DFT results

Task: estimate the MACE-MPA-0 (machine-learned potential) result for As$_{4}$Al$_{2}$NSb$_{5}$ [Pm, monoclinic] (remark: doubtful: it relaxed to a cell whose proportions differ from the given one's by over 8%).
Answer: lowest ω$_{opt}$(Γ) (< 0 if imaginary) -299.8 cm⁻¹

Task: estimate the MEAM (force field) result for MnFeNi6 [P4/mmm].
Answer: lowest ω$_{opt}$(Γ) (< 0 if imaginary) 142.6 cm⁻¹

Task: estimate the PBEsol result for Cs2UO4 [Cmmm].
Answer: lowest ω$_{opt}$(Γ) (< 0 if imaginary) 37.99 cm⁻¹, ε$_{∞}$ (isotropic average) 3.071 and direction-averaged n(0) 1.752

Q: What does optB86b-vdW give for CO$_{2}$ [Cmce, orthorhombic] (under an applied pressure of 1 GPa)?
A: The lowest ω$_{opt}$(Γ) (< 0 if imaginary) is 77.54 cm⁻¹.

Q: What does r²SCAN give for PuCl$_{3}$ [P6$_{3}$/mmc, hexagonal] (remark: doubtful)?
A: The lowest ω$_{opt}$(Γ) (< 0 if imaginary) is 32.33 cm⁻¹.

Q: What does MACE-MPA-0 (machine-learned potential) give for TiHf$_{7}$C$_{2}$N$_{2}$ [Pmm2, orthorhombic]?
A: The lowest ω$_{opt}$(Γ) (< 0 if imaginary) is 29.83 cm⁻¹.

Q: What does r²SCAN+D3(BJ) give for C$_{2}$H$_{8}$IN [C2/m, monoclinic] (under an applied pressure of 4.5 GPa)?
A: The lowest ω$_{opt}$(Γ) (< 0 if imaginary) is 25.24 cm⁻¹.

Task: estimate the PET-OMat-S (machine-learned potential) result for Sn$_{2}$Co$_{3}$Pd$_{4}$ [C2/m, monoclinic].
Answer: lowest ω$_{opt}$(Γ) (< 0 if imaginary) 61.15 cm⁻¹

Task: estimate the PBEsol result for Ta5NbC3 [P31m].
Answer: lowest ω$_{opt}$(Γ) (< 0 if imaginary) 131.0 cm⁻¹

Q: What does MACE-MPA-0 (machine-learned potential) give for Mn$_{3}$NbHfGe$_{4}$ [Fmm2, orthorhombic]?
A: The lowest ω$_{opt}$(Γ) (< 0 if imaginary) is 86.27 cm⁻¹.

Q: What does r²SCAN+rVV10 give for Al$_{2}$Ir$_{2}$FeMnTi$_{2}$ [P$\bar{4}$m2, tetragonal] (remark: doubtful)?
A: The lowest ω$_{opt}$(Γ) (< 0 if imaginary) is 116.6 cm⁻¹.

Task: estimate the PET-OMat-S (machine-learned potential) result for MgGaSbS [R3m].
Answer: lowest ω$_{opt}$(Γ) (< 0 if imaginary) 63.73 cm⁻¹